Calculated properties

MnCoIrSi (P4/nmm) by r²SCAN → bulk modulus 248 GPa
CoFeTe2 (Pc, no. 7) by r²SCAN → bulk modulus 18 GPa
Mg3B6C8 (C2/c, no. 15) by r²SCAN → bulk modulus 153 GPa
LaPtAu (P-62m, no. 189) by r²SCAN → bulk modulus 102 GPa
half-Heusler MgAgSb by r²SCAN+rVV10 → bulk modulus 69 GPa
V15WFe32Al16 (Im-3m, no. 229) by r²SCAN → bulk modulus 242 GPa
NiIr3Sb12 (R-3, no. 148) by r²SCAN → bulk modulus 99 GPa
K2Ti5Te8 (P2/m, no. 10) by r²SCAN → bulk modulus 40 GPa
Sc3Co3InGe2 (P-62m, no. 189) by r²SCAN → bulk modulus 104 GPa
YTa3V2Fe12 (I-4m2, no. 119) by r²SCAN → bulk modulus 141 GPa
Ti4Mn4N (Pmna, no. 53) by r²SCAN → bulk modulus 94 GPa
CdGa6GeAs8 (F-43m) by LDA → bulk modulus 69 GPa
MgHfPt2Sb2 (P-4m2) by r²SCAN+rVV10 → bulk modulus 126 GPa
LaFeZn2Ga4 (P-4m2, no. 115) by GGA-PBEsol → bulk modulus 87 GPa
Ni3Pd4Ga (Im-3m, no. 229) by GGA-PBEsol → bulk modulus 205 GPa
CuCdO2 (P2_1/c, no. 14) by r²SCAN+U → bulk modulus 144 GPa
BiNi2ScO6 (R3, no. 146) by r²SCAN+U → bulk modulus 166 GPa
NaV3O5 (Cmcm) by r²SCAN → bulk modulus 163 GPa
Ta2NbCoP2S2 (R3m) by GGA-PBEsol → bulk modulus 192 GPa
TaCoNiAl (F-43m, no. 216) by r²SCAN → bulk modulus 202 GPa
Nb6Mn6Ge3SiBAs (P3, no. 143) by r²SCAN → bulk modulus 162 GPa
BaB3C2N (C2/c) by r²SCAN → bulk modulus 111 GPa
Fe2TcO5 (P-3c1) by r²SCAN+U → bulk modulus 206 GPa
FeCo2Cu (P4/nmm, no. 129) by r²SCAN → bulk modulus 187 GPa
MnNb4Te4 (P4/m, no. 83) by r²SCAN → bulk modulus 15 GPa
Co3Ga4 (P4/mmm, no. 123) by r²SCAN → bulk modulus 137 GPa
V3CrFe2 (P4/mmm) by r²SCAN → bulk modulus 114 GPa
Mn3FeNiSi5 (P212121) by r²SCAN → bulk modulus 186 GPa
Cr2WN3 (P6_3/mmc, no. 194) by r²SCAN → bulk modulus 270 GPa
Ni2Pd2H (P4/mmm) by GGA-PBEsol → bulk modulus 203 GPa
Cu3MgRh2O6 (C2/m) by r²SCAN → bulk modulus 157 GPa
Li3Y3SnF16 (P-4, no. 81) by r²SCAN → bulk modulus 79 GPa